r²SCANh run on CaBe₈Cd₇Ge₁₆P₃₂ (space group I4̄) finished: calculated energy band gap = 1.8 eV